Simulation summary

hydroxylated α-Al2O3(0001), with 15.3 bridging OH per nm², etch step *Al + *OH + HF(g) → *Al-F + H2O(g) (HF turning OH into H2O), 1.37 nm² cell by r²SCAN+rVV10 -> zero-point energy contribution to the activation energy from the adsorbed state -0.03 eV, ZPE correction to the transition-state energy (vs. separated reactants) 0.06 eV, zero-point energy contribution to the adsorption energy prior to reaction 0.09 eV, ΔZPE of reaction (separated reactants → separated products) -0.02 eV
SiH₂(NH₂)–NHSiH₃ + HF reaction in water (Si–N cleavage, cluster model of H-rich nitride or polysilazane), 3 further explicit waters, etchant at 1 mol/L, associative path by PBE0-D3(BJ)/SMD//B3LYP-D4 (remark: this method missed its lab check; probably overstates the barrier, as another protonated group would leave first; ωB97M-V's Si-N barriers are far below those from measured etch rates) -> Δ‡G at 25 °C (greatest increase from the reactants or any preceding local minimum) 56.0 kJ mol⁻¹, log10 k (Eyring, per bond, k in s⁻¹, 25 °C, 1 M etchant) 3.0
O-site vacancy in a low-density amorphous InGaZnO₄ model (4.75 g/cm³), 168-atom sample no. 2 by r2SCAN (remark: a learned potential made the glass; not checked against measurements) -> average energy across every O site after local relaxation only, relative to the most stable form found, +2 charge state 1.91 eV, energy standard deviation over every O site, q = +2, local relaxation only 0.74 eV
HCl-adsorbed a-HfO₂ (7.5 HCl/nm², initially bare surface), 1.20 nm² cell by r²SCAN+rVV10 (remark: a rebuilt layer, which a real surface needn't reach; one patch of a glass that a learned potential made) -> modification-induced vacuum level shift, measured against the potential deep inside the slab -0.29 eV
Ru(0001) slab, initially bare, with N surface coverage of 4.0 atoms per square nanometre, reaction N(g) → N(surface), 0.76 nm² cell by rev-vdW-DF2//r²SCAN+rVV10 (remark: r2SCAN+rVV10 missed its lab check) -> average reaction energy from zero to this coverage -6.26 eV
gas-phase dissociation SnH3(NMe2)⁺ → SnH2(NMe2)⁺ + H by ωB97M-V//ωB97X-D3(BJ) (remark: not checked against measurements) -> dissociation energy (T = 0 K) 2.19 eV
gas-phase ion-pair formation e⁻ + TiCl3(acac) → TiCl2(acac)⁺ + Cl⁻ + e⁻, acac: acetylacetonato by B2GP-PLYP-D3(BJ)//ωB97X-D3(BJ) (remark: not checked against measurements) -> thermochemical reaction threshold ΔE(0 K) 6.42 eV
alpha-quartz SiO2 (P3221), interstitial Al by G₀W₀@r²SCAN + r²SCAN relaxation energies (remark: a lower state may be missing; an unsure finite-size correction; the host's gap may be too narrow; the carriers probably lie mostly on the host's atoms; not converged with the cell's size; not checked against measurements) -> transition level (+3/+1) above Ev 4.32 eV
hexagonal SiC (P6₃mc, hexagonal), interstitial nickel at the basal 90° Shockley partial with an carbon core, 4H polytype, Burgers vector 1/3⟨1-100⟩, line along ⟨11-20⟩, glide plane (0001), core structure: glide set, with the double-period reconstruction, one defect per 12.3 Å of line by HSE06 on r²SCAN geometries (remark: not checked against measurements) -> most stable charge state at the dislocation core with the Fermi level at mid-gap 0.00 e, ground-state charge of the defect in bulk material away from the dislocation, EF at the middle of the band gap 0.00 e, ε(+1/0) − E_VBM,bulk at the core 1.01 eV, ε(0/-1) − E_VBM,bulk at the core 2.13 eV, ε(+2/+1) − E_VBM in the bulk 0.38 eV, ε(+1/0) − E_VBM in the bulk 0.70 eV
atomic Cl adsorbed on Si-terminated Mo5Si3(110) by detailed balance with unit sticking on rev-vdW-DF2 (remark: this method missed its lab check on binding energies) -> log10 of the thermal desorption rate constant k_des in s⁻¹ at 200 °C -26.5, log10 of the thermal desorption rate constant k_des in s⁻¹ at 300 °C -19.4, log10 of the thermal desorption rate constant k_des in s⁻¹ at 400 °C -14.3
β-Si3N4(0001) with 6.0 NH2 and 6.0 NH per nm², reaction N-Hf(NH2)2(NEtMe)* + NH3 → N-Hf(NH2)3* + HNEtMe (co-reactant's ligand exchange; following N-H* + Hf(NEtMe)4 → N-Hf(NEtMe)3* + HNEtMe and then N-Hf(NEtMe)3* + NH3 → N-Hf(NH2)(NEtMe)2* + HNEtMe and then N-Hf(NH2)(NEtMe)2* + NH3 → N-Hf(NH2)2(NEtMe)* + HNEtMe; the grafted Hf is bonded to one NH and one NH2 of the surface), 1.50 nm² cell by r²SCAN+rVV10 -> bond distance of the new Hf-N bond in the product state 2.03 Å
H_i in a-In-Ga-Zn-O (In:Ga:Zn = 4:1:1), 174-atom sample no. 2, Fermi level at the conduction band minimum, against ½H2 by HSE06 (remark: a learned potential made the glass; not checked against measurements; includes a lasting rearrangement of the glass) -> E_form at the most stable site (OH beside 2 trapped e⁻, q = -1) 0.34 eV
pair of neutral Fe and Ru atoms in vacuum, lowest electronic state found, head-on collision, by centre-of-mass energy by scalar-relativistic MP2 (remark: not checked against measurements) -> minimum internuclear distance at a collision energy of 30 eV 1.197 Å, minimum internuclear distance at a collision energy of 300 eV 0.798 Å, minimum internuclear distance at a collision energy of 1000 eV 0.599 Å, minimum internuclear distance at a collision energy of 3000 eV 0.4213 Å
formation of [Ga(C₃H₆NO₃)(H₂O)₄]²⁺ and 2 H₂O from [Ga(H₂O)₆]³⁺ and C₃H₆NO₃⁻ in aqueous solution, ligand, in any protonation state: L-serinate by PBE0-D3(BJ)/SMD//B3LYP-D4 with no outer waters (remark: the same calculation in ωB97M-V/SMD missed its lab check; the method's mean absolute error on like measurements is 8.8 log units) -> lg K for complex formation at 25 °C 23.3
an isolated pair of neutral Na and Cu atoms, lowest electronic state found, spin-unrestricted by scalar-relativistic r²SCAN -> mean-square total spin ⟨S²⟩ at a distance of 1.6 Å 0.00, mean-square total spin ⟨S²⟩ at a distance of 1.8 Å 0.00, mean-square total spin ⟨S²⟩ at a distance of 2 Å 0.00, mean-square total spin ⟨S²⟩ at a distance of 2.2 Å 0.00
cubic Mo (Im-3m, cubic), bound vacancy–hydrogen pair, H next to 5 Mo by r²SCAN+rVV10 on rescaled r²SCAN geometries -> interstitial H–vacancy binding energy without zero-point correction (positive = attractive) 1.07 eV, Eb(H–vacancy) for interstitial H (positive = bound, incl. r²SCAN ZPE) 1.20 eV